Computed values

According to r²SCAN, SrZnIn in P63/mmc, hexagonal has a dip position in the reflection spectrum of 440 nm and a R_min at the reflectivity dip of 31 %.
At the r²SCAN level, Sr2Ni4InSb3 in P-4m2, tetragonal shows a dip position in the reflection spectrum of 440 nm and a R_min at the reflectivity dip of 28 %.
At the r²SCAN level, Sc2MgAu2Zn2Al in P-4m2 shows a dip position in the reflection spectrum of 460 nm and a R_min at the reflectivity dip of 43 %.
According to r²SCAN, YScCu3 in Cmcm, orthorhombic has a dip position in the reflection spectrum of 460 nm and a R_min at the reflectivity dip of 38 %.
According to r²SCAN, AgScTe2O8 in Cmmm, orthorhombic has a dip position in the reflection spectrum of 520 nm and a R_min at the reflectivity dip of 13 %.
At the r²SCAN level, La2YScP4 in P2/m shows a dip position in the reflection spectrum of 570 nm and a R_min at the reflectivity dip of 34 %.
At the r²SCAN level, Sr2PtAgIn4 in Amm2, orthorhombic shows a dip position in the reflection spectrum of 690 nm and a R_min at the reflectivity dip of 52 %.
At the r²SCAN level, Sc4RhAg in F-43m shows a dip position in the reflection spectrum of 430 nm and a R_min at the reflectivity dip of 46 %.
At the r²SCAN+rVV10 level, Y6AsTe3Se2 in C2/m shows a dip position in the reflection spectrum of 430 nm and a R_min at the reflectivity dip of 19 %.
At the r²SCAN level, Cu3TiS4 in P-43m, cubic shows a dip position in the reflection spectrum of 560 nm and a R_min at the reflectivity dip of 31 %.
According to r²SCAN, NbVCAs in P-3m1 has a dip position in the reflection spectrum of 440 nm and a R_min at the reflectivity dip of 43 %.
At the r²SCAN level, ThV2Al20 in Fd-3m, cubic shows a dip position in the reflection spectrum of 430 nm and a R_min at the reflectivity dip of 60 %.
At the r²SCAN level, V3Fe5 in Cmmm, orthorhombic shows a dip position in the reflection spectrum of 630 nm and a R_min at the reflectivity dip of 51 %.
According to r²SCAN, BaGa4Ge3 in P4/mmm, tetragonal has a dip position in the reflection spectrum of 540 nm and a R_min at the reflectivity dip of 61 %.
At the r²SCAN level, Li2BaZn2Si2 in R-3m, rhombohedral shows a dip position in the reflection spectrum of 650 nm and a R_min at the reflectivity dip of 33 %.
According to r²SCAN+rVV10, CaAg2Bi2 in Cmcm, orthorhombic has a dip position in the reflection spectrum of 490 nm and a R_min at the reflectivity dip of 38 %.
According to r²SCAN+U, double perovskite BaLaMn2O6 has a dip position in the reflection spectrum of 500 nm and a R_min at the reflectivity dip of 6 %.
According to r²SCAN, Y3Mg2RhPt2Zn in Amm2, orthorhombic has a dip position in the reflection spectrum of 520 nm and a R_min at the reflectivity dip of 44 %.
According to r²SCAN, Mg4Ir2GaSi in P-6m2, hexagonal has a dip position in the reflection spectrum of 660 nm and a R_min at the reflectivity dip of 48 %.
At the r²SCAN+rVV10 level, Sr2Pd3Bi4 in I4/mmm shows a dip position in the reflection spectrum of 480 nm and a R_min at the reflectivity dip of 31 %.
According to r²SCAN+rVV10, Cu3TeS in P21/m, monoclinic has a dip position in the reflection spectrum of 610 nm and a R_min at the reflectivity dip of 15 %.
At the r²SCAN level, Hf3Pd5 in P4/mmm, tetragonal shows a dip position in the reflection spectrum of 560 nm and a R_min at the reflectivity dip of 35 %.
According to r²SCAN+rVV10, La6AlSe5 in C2/m has a dip position in the reflection spectrum of 420 nm and a R_min at the reflectivity dip of 17 %.
According to r²SCAN, YNi2Te3 in P21/m, monoclinic has a dip position in the reflection spectrum of 410 nm and a R_min at the reflectivity dip of 28 %.
At the r²SCAN+rVV10 level, RhTi2Se6 in C2/m, monoclinic shows a dip position in the reflection spectrum of 690 nm and a R_min at the reflectivity dip of 37 %.
At the r²SCAN level, LaNiAsO in P4/nmm, tetragonal shows a dip position in the reflection spectrum of 490 nm and a R_min at the reflectivity dip of 28 %.
At the r²SCAN level, Sc4P3 in I-43d shows a dip position in the reflection spectrum of 500 nm and a R_min at the reflectivity dip of 32 %.
According to r²SCAN, YSbS in I4/mmm, tetragonal has a dip position in the reflection spectrum of 570 nm and a R_min at the reflectivity dip of 33 %.
According to r²SCAN, Ba2PdPt4Ge3 in P-4m2, tetragonal has a dip position in the reflection spectrum of 560 nm and a R_min at the reflectivity dip of 46 %.
At the r²SCAN+rVV10 level, Sr5Ag2N in Fmmm shows a dip position in the reflection spectrum of 550 nm and a R_min at the reflectivity dip of 30 %.
At the r²SCAN level, BaAuZn3 in I4mm, tetragonal shows a dip position in the reflection spectrum of 420 nm and a R_min at the reflectivity dip of 53 %.
At the r²SCAN+rVV10 level, rock-salt NdSe in Fm-3m, cubic shows a dip position in the reflection spectrum of 430 nm and a R_min at the reflectivity dip of 6 %.